First-principles data

the gas-phase dissociation MnF → Mn + F by PBE0-D3(BJ)//ωB97X-D3(BJ) (remark: not checked against measurements) -> BDE(0 K) 4.74 eV
Si–C bond cleavage by aqueous F⁻ in the low-k organosilicate cluster model SiF3-CH3, 1 further explicit water, etchant at 1 mol/L, associative path by ωB97M-V/C-PCM//B3LYP-D4 (remark: this method missed its lab check; with so few waters the separated reactants lie too high, so the etchant seems too reactive) -> G(reactant complex) − G(separated reactants) at 25 °C 31.4 kJ mol⁻¹, Gibbs free energy at 25 °C of adduct intermediate Int1 referenced to the infinitely separated reactants -48.1 kJ mol⁻¹, G(INT2, adduct) − G(separated reactants) at 25 °C -14.9 kJ mol⁻¹, Gibbs energy of the third transition state relative to the separated reactants (Si-C breaks and H transfer, 25 °C) 81.2 kJ/mol, Gibbs free energy of the product complex relative to the separated reactants at 25 °C -150.4 kJ mol⁻¹
HfZrO4 (Pc), W on Hf's site, net spin 1 μB at charge -3 and 0 μB at charge -4 by HSE06 (remark: such energies were too low in their lab check) -> Franck-Condon photoionization energy for electron release from charge -4 1.43 eV
H2O adsorbed on Mo(111) by rev-vdW-DF2 -> nearest surface Mo distance from adsorbate O 2.31 angstrom, longest O-H bond length in the adsorbate 0.99 angstrom
amorphous InGaZnO4 of low density (4.75 g/cm³), Zn atom (with a share of the trapped electrons; neighbours O at 1.91, 2.00 and 2.12 Å; nearest metal In at 2.63 Å; 4.03 Å from the defect) at interstitial H (charge -1; as a hydroxyl; nearest metals Zn at 2.4 Å, In at 2.7 Å, Ga at 3.0 Å, Zn at 3.4 Å and Zn at 4.0 Å) by r²SCAN (remark: a learned potential made the glass; metals trap two of the electrons, and in HSE06 such forms are almost never as stable as charge +1; includes a lasting rearrangement of the glass) -> number of s electrons gained within the atom's sphere on introducing the defect 0.05
reaction H3PO4 + Sn(OH)3(OGa(OH)2(H2O)) → P(O)(OH)2(OGa(OH)2(H2O)) + Sn(OH)4 in water, undissociated molecules at 1 mol/L in pure water, no explicit solvent by r2SCAN-D4/SMD//B3LYP-D4 (remark: checked against only a few measurements) -> Gibbs free energy change for the reaction at 25 °C -36.0 kJ mol⁻¹
monoclinic HfO2 (P21/c), C on O's site, on the O site with 4 Hf neighbours at a mean 2.20 Å, net spin 1 μB at charge +1 and 0 μB at charge 0, in a metastable form at charge +1 by HSE06 (remark: one charge is never the lowest (negative U); the host also self-traps holes; such barriers missed their lab check, and real ones can be far lower) -> classical thermal barrier for hole capture from the 1D configuration-coordinate model, starting charge state 0 0.61 eV, hole capture barrier from Marcus theory (initial charge state 0) 0.56 eV
CH3(ads) on NiAl(110), mixed Al–Ni termination, 0.94 nm² cell by RPBE//rev-vdW-DF2 (remark: not checked against measurements; lies above a mixture of thinner and denser layers in rev-vdW-DF2) -> E_ads per adsorbate at 3.2 nm⁻² (average, negative = bound) -1.14 eV, E_ads per adsorbate at 5.3 nm⁻² (average, negative = bound) -1.14 eV, E_ads per adsorbate at 6.4 nm⁻² (average, negative = bound) -1.15 eV
amorphous SiOCN with 11% H (modelled as Si40O40N18C10H14), reaction Si-C + NH3 → Si-NH2 + H-C of one molecule with one Si-C bond, at one 1.88 Å bond picked as typical, with the attacked Si bonded to 2 O, 1 N and 1 C, and the leaving C to 2 H and 2 Si at angles of 106°, 106° and 129° to the bond by PBE0-D3(BJ) on r2SCAN+rVV10 geometries (remark: the same calculation in r2SCAN+rVV10 missed its lab check on reaction energies; the glass is a bond-switching model) -> ΔEr with respect to the isolated gas molecule and the empty glass host (exothermic if < 0) 0.80 eV
gas-phase dissociative ionization e⁻ + triaz → (CH3)2CHNNNC(CH3)2⁺ + H + 2 e⁻, parent molecule: the neutral radical of the 1,3-diisopropyltriazenido ligand by r2SCAN-D4//ωB97X-D3(BJ) (remark: not checked against measurements) -> thermodynamic energy threshold E_thr at 0 K 9.19 eV
uncovered (0001) face of cobalt, C atom (in C3H7ClSi; bonded to 3 H and C) of reacted Si(nPr)Cl3 (split into C3H7ClSi (on Co) and 2 × Cl (on Co)), coverage 1.19 per nm² by r2SCAN ΔSCF on r2SCAN+rVV10 geometries (remark: its lab check passed, but had no case like this; other products may be lower; the hole is probably overscreened in this small cell; a charge-transfer final state, so the main line may lie higher) -> binding energy Eb of the carbon 1s level with respect to the Fermi energy after calibration to one experimental line 285.27 eV
Si–H bond cleavage by H2O in the Si(GeH3)3–H cluster model of SiGe in aqueous solution, 3 further explicit waters, in pure water, associative path by LC-ωPBE-D3(BJ)/SMD//B3LYP-D4 (remark: this method missed its lab check) -> G(reactant complex) − G(separated reactants) at 25 °C 19.9 kJ mol⁻¹, Gibbs energy of the addition intermediate at 25 °C measured from the isolated reactants 125.3 kJ mol⁻¹, relative Gibbs free energy of transition state 2 at 25 °C (Si–H bond cleavage plus 2 H transfers, separated reactants = 0) 145.9 kJ mol⁻¹, Gibbs free energy of the product complex relative to the separated reactants at 25 °C -22.8 kJ mol⁻¹
Ag(100) + 3.0 Cl/nm² (adsorbed on the bare surface), 1.33 nm² cell by r2SCAN+rVV10 (remark: from a provisional projection) -> mean ICOHP per Cl-Ag bond, added Cl with 4 Ag neighbors -0.69 eV, mean Cl-Ag bond order (ICOBI) for added Cl bonded to 4 Ag 0.11
In-Ga-Zn oxide (amorphous, 1:1:4 metal atomic ratio), O atom (bonded to 1 In and 3 Zn at 1.89 to 2.38 Å), defect-free, quenched sample 1 by r2SCAN with semicore states (remark: such values missed their lab check; a learned potential made the glass) -> nuclear quadrupole coupling constant C_Q of ¹⁷O 2.47 MHz
gas-phase reaction Se(OtBu)2 → Se(OH)(OtBu) + Me2C=CH2 by transition-state theory on r2SCAN-D4//PBE0-D3(BJ) (remark: not checked against measurements) -> lg(k∞/s⁻¹) at T = 200 °C -6.0, lg(k∞/s⁻¹) at T = 300 °C -2.5, lg(k∞/s⁻¹) at T = 400 °C 0.1
BC* dissociation into B* and C* on Ir(111) by optB88-vdW//rev-vdW-DF2 (remark: not checked against measurements) -> reaction energy with each species adsorbed separately -0.35 eV
gas-phase reaction Mg(NEtMe)2 + NH3 → Mg(NH2)(NEtMe) + HNEtMe by ωB97M-V//PBE0-D3(BJ) (remark: not checked against measurements; the saddle lies below the separated products; the reactants first form a complex; the barrier from the reactants' complex may be much higher) -> enthalpy of activation at 298 K (one step, relative to separated reactants) -51.2 kJ mol⁻¹, Δ‡G (one step, 298 K, 1 bar, from separated reactants) -6 kJ mol⁻¹, Δ‡G (one step, 500 K, 1 bar, from separated reactants) 26 kJ mol⁻¹, Δ‡G (one step, 700 K, 1 bar, from separated reactants) 56 kJ mol⁻¹
gaseous Ir(SiH3)Cl2 by ωB97M-V//ωB97X-D3(BJ) (remark: the singlet is spin-contaminated, so the true gap may be twice this; strong spin-orbit coupling is left out) -> singlet–triplet gap (ES − ET) 23.1 kJ mol⁻¹
Si–Ge bond oxidation in SiF3-GeH3 (SiGe model cluster) by aqueous HO2⁻, 3 further explicit waters, etchant at 1 mol/L, multistep oxidation by ωB97M-V/SMD//B3LYP-D4 (remark: this method missed its lab check; ωB97M-V's barriers for Ge and SiGe are far above those from measured etch rates) -> gas-phase ΔEel part of the activation Gibbs energy at 25 °C 29.0 kJ mol⁻¹, continuum solvation contribution to the Gibbs energy of activation at 25 °C 19.6 kJ mol⁻¹, zero-point energy contribution to the Gibbs free energy of activation at 25 °C -5.7 kJ mol⁻¹, thermal enthalpy correction to ΔG‡ (excluding ZPE) at 25 °C -0.1 kJ mol⁻¹, −TΔS‡ at 25 °C 0.6 kJ mol⁻¹
wurtzite GaN with Sr on 8.33% of the cation sites and Ge on 8.33% of the cation sites, stress-free, one quasi-random Ga40Sr4Ge4N48 cell by r²SCAN (remark: not checked against measurements) -> c-axis longitudinal speed of sound under open-circuit conditions 7.42 km/s
free pair of neutral chlorine and rhodium atoms, lowest electronic state found, classical scattering by the repulsive part of the potential, Rh striking Cl at rest, by laboratory energy by scalar-relativistic r2SCAN (remark: not checked against measurements) -> cross-section for nuclear stopping at an energy of 390 eV 549 eV Å², cross-section for nuclear stopping at an energy of 1171 eV 1050 eV Å², cross-section for nuclear stopping at an energy of 3903 eV 1860 eV Å², cross-section for nuclear stopping at an energy of 11709 eV 2720 eV Å²
iPrOH adsorbed on Si0.5Ge0.5(100)-(2×1), with one H on each dimer atom, coverage 0.82 per nm², intact by r2SCAN+rVV10 (remark: one random arrangement of the alloy) -> surface deformation energy 0.01 eV, adsorbate distortion energy 0.01 eV, interaction energy between the deformed adsorbate and the deformed surface -0.39 eV, dispersion component of the adsorption energy from the nonlocal correlation functional -0.23 eV
an extra Ba atom in hydrogenated amorphous silicon nitride (SiN:H) with 20% H, charge 0, mean over cells' lowest sites by HSE06 on r2SCAN geometries (remark: not checked against measurements; the glass is a bond-switching model) -> incorporation energy relative to an isolated Ba atom -3.75 eV
adsorbed Pd monomer on graphene by r2SCAN+rVV10 (remark: this method missed its lab check on barriers) -> lowest hopping diffusion barrier 0.036 eV
gaseous MgCpH⁻, doublet, anion of: (cyclopentadienyl)hydridomagnesium by ωB97X-D3(BJ) (remark: more diffuse functions might bind the anion more; the ion is at best metastable) -> zero-point vibrational energy 2.366 eV
[Ce(C2H6O7P2)(H2O)7]2+ in water, tricapped trigonal prismatic, singlet, ligand bound by 2 phosphoryl O, protonated at alcohol O and phosphoryl O ×2; ligand, in any protonation state: 1-hydroxyethane-1,1-diphosphonate by ωB97M-V/SMD//B3LYP-D4 with no outer waters -> intrinsic atomic orbital (IAO) charge of the Ce atom 1.42 e, intrinsic atomic orbital charge on the 1-hydroxyethane-1,1-diphosphonate ligand -0.84 e, average intrinsic atomic orbital (IAO) charge per coordinated water molecule 0.20 e, IAO charge on the most positive H 0.443 e
beta-silicon carbide, I(C), charge +3, no free-carrier scattering, 1e20 defects/cm³ by HSE06 (partly with r2SCAN force constants) + T-matrix and Boltzmann transport (remark: the same calculation in r2SCAN missed its lab check on dopants that give free carriers; the defect's scattering is probably a little low; from a small supercell, whose images affect the defect strongly) -> defect contribution to the mean phonon scattering rate at 2 THz 2.0 ns⁻¹, defect contribution to the mean phonon scattering rate at 3 THz 30 ns⁻¹, defect contribution to the mean phonon scattering rate at 4 THz 770 ns⁻¹, defect contribution to the mean phonon scattering rate at 6 THz 81 ns⁻¹, defect contribution to the mean phonon scattering rate at 8 THz 130 ns⁻¹, defect contribution to the mean phonon scattering rate at 12 THz 150 ns⁻¹
NiCp2 adsorbed on Si(100)-(2×1), with one OH and one H on each dimer, and every OH on the same side of the row, coverage 0.85 per nm², intact by r2SCAN+rVV10 (remark: at best metastable, as a reacted form is lower in r2SCAN+rVV10) -> Q_Bader(adsorbate), net 0.02 e, VL shift upon adsorption -0.23 eV, absolute value of the Hirshfeld magnetic moment on the adsorbate 1.95 Bohr magnetons
reaction Rh(CH3C(O)CC(CH3)O)(acac)* → Rh(acac)* + CH3C(O)CC(CH3)O* on Al/Rh-terminated RhAl(110), acac: acetylacetonate by optB88-vdW//rev-vdW-DF2 (remark: the same calculation in rev-vdW-DF2 missed its lab check; the barrier may be too low, as DFT didn't follow the whole path) -> forward activation barrier from the adsorbed reactant 0.55 eV
gas-phase dissociative electron attachment e⁻ + C2H3F → CHF=CH⁻ + H, parent molecule: fluoroethylene by B2GP-PLYP-D3(BJ)//ωB97X-D3(BJ) (remark: not checked against measurements) -> thermodynamic energy threshold E_thr at 0 K 3.34 eV
(2×2)-O/Ru(0001) (0.25 ML, hcp hollow), surface Ru atom (bonded to 9 Ru, and to O of the adsorbate; 1.2 Å below the adsorbate-free surface's top heavy atom) beside intact adsorbed acetone, coverage 0.99 per nm² by PBEsol ΔSCF on r2SCAN+rVV10 geometries -> binding energy Eb of the ruthenium 3d5/2 level with respect to the Fermi energy after calibration to one experimental line 279.80 eV, Ru 3d5/2 core-level shift with respect to the substrate line -0.19 eV
SnMe(NMe2)3 adsorbed on bare Cu(111), coverage 0.67 per nm², reacted: split into SnC5H15N2 (on Cu) and C2H6N (on Cu), 1 Sn-N bond opened by r2SCAN+rVV10 (remark: this method missed its lab check; other products may be lower) -> reactive adsorption energy relative to the gas-phase molecule (negative = exothermic) -2.84 eV